First-principles data

Crystal & Space group & System & Functional & Remark & Result \\
\hline
low-density a-SiO₂ & - & one CO molecule, energetically preferred site in one glass model, centered 3.02 Å from the nearest atom of the unperturbed network, closest approach C–O at 3.00 Å & r2SCAN on r2SCAN+rVV10 geometries & not checked against measurements; the glass is a bond-switching model & solution energy (relative to the free gas, negative if bound) -0.08 eV \\
interstitially incorporated Zn in amorphous Si₄O₅N₂ & - & +2 charge state, Fermi level at the middle of the gap, averaged over supercells using the most stable site in each & DD-PBE0 on r2SCAN geometries & not checked against measurements; a learned potential made the glass & dissolution energy with respect to a free Zn atom 0.43 eV \\
organosilicate glass (SiCOH) with 25% of its bridges as Si-CH₂-Si (Si₃₂C₁₆O₄₈H₃₂ model) & - & one Ne atom, energetically preferred site in one glass model, centered 2.53 Å from the nearest atom of the unperturbed network, closest approach Ne–H at 2.58 Å & r2SCAN on r2SCAN+rVV10 geometries & not checked against measurements; the glass is a bond-switching model & solution energy (relative to the free gas, negative if bound) -0.06 eV \\
amorphous Y2O3 & - & one H2O molecule, at one cell's lowest site, centred 2.21 Å from the nearest atom of the undisturbed glass, closest contact H to O 1.43 Å & r2SCAN on r2SCAN+rVV10 geometries & not checked against measurements; a learned potential made the glass; for the intact gas, which may also react with the glass & solution energy (relative to the free gas, negative if bound) -0.89 eV \\
Ti & P6₃/mmc & substitutional Co dopant & DFT-r2SCAN & not checked against measurements & heat of solution of Co from bulk cobalt 0.35 eV \\
RhSi & Pnma & one O atom captured by the Rh monovacancy, oxygen absorbed from gaseous O₂ at a site bordered by 3 Si, counting the cost of creating the vacancy by moving one Rh to its elemental phase & RPBE on rescaled r2SCAN geometries & not checked against measurements & dissolution energy neglecting zero-point vibrations 0.59 eV; solution energy with zero-point vibrational energy (ZPVE) evaluated at the r2SCAN level 0.63 eV \\
WC & P-6m2 & Cu on W's site, rich limits set by the pure elements or spontaneous vacancies, ignoring other compounds & RPBE on r2SCAN geometries & not checked against measurements & heat of solution of bulk copper at the W-rich limit 4.42 eV; heat of solution of bulk copper at the C-rich limit 4.01 eV \\
interstitially incorporated Li in amorphous Ta₃N₅ & - & +1 charge state, Fermi level at the middle of the gap, averaged over supercells using the most stable site in each & DFT-r2SCAN & not checked against measurements; a learned potential made the glass & heat of solution relative to bulk Li -2.80 eV; dissolution energy with respect to a free Li atom -4.37 eV \\
interstitially incorporated Cu in amorphous TiO₂ & - & +2 charge state, Fermi level at the middle of the gap, averaged over supercells using the most stable site in each & HSE06 on r2SCAN geometries & not checked against measurements; a learned potential made the glass & dissolution energy with respect to a free Cu atom -4.27 eV \\
interstitially incorporated Al in amorphous La₂O₃ & - & +3 charge state, Fermi level at the middle of the gap, averaged over supercells using the most stable site in each & HSE06 on r2SCAN geometries & not checked against measurements; a learned potential made the glass; the glass settled further in some cells & dissolution energy with respect to a free Al atom -9.15 eV \\
interstitial Tl in a-SiCN:H with 39 at.% H & - & charge state 0, ground-state site in each structural model, averaged over models & HSE06 on r2SCAN geometries & not checked against measurements; the glass is a bond-switching model & dissolution energy with respect to a free Tl atom -0.33 eV \\
HfN & Fm3̄m & Hf-site Na & DFT-r2SCAN & not checked against measurements & dissolution energy of Na with elemental bulk Na and Hf as reference states 1.01 eV \\
a-SiCN:H with 21 at.% H (modeled as Si₄₆N₃₂C₂₆H₂₈) & - & one CO2 molecule, energetically preferred site in one glass model, centered 2.44 Å from the nearest atom of the unperturbed network, closest approach C–H at 2.52 Å & r2SCAN+rVV10 & not checked against measurements; the glass is a bond-switching model; for the intact gas, which may also react with the glass & solution energy (relative to the free gas, negative if bound) -0.46 eV; ZPE correction to the solution energy 0.02 eV \\
NiSi & Pnma & one N atom captured by the Ni monovacancy, N coordinated by 3 Si and 1 Ni, vacancy formation energy included, N from NH₃ releasing H₂, removed Ni referenced to elemental Ni & DFT-r2SCAN & not checked against measurements & dissolution energy neglecting zero-point vibrations 2.97 eV; E_sol (with ZPE) 2.56 eV \\
amorphous SiOCN with 11% H (modelled as Si40O40N18C10H14) & - & one CO molecule, at one cell's lowest site, centred 3.03 Å from the nearest atom of the undisturbed glass, closest contact O to H 2.67 Å & rev-vdW-DF2 on r2SCAN+rVV10 geometries & not checked against measurements; the glass is a bond-switching model; for the intact gas, which may also react with the glass & solution energy (relative to the free gas, negative if bound) -0.34 eV \\
an extra Li atom in amorphous Al2O3 & - & charge +1, Fermi level at mid-gap, mean over cells' lowest sites & DD-PBE0 on r2SCAN geometries & not checked against measurements; a learned potential made the glass & dissolution energy with respect to a free Li atom -4.15 eV \\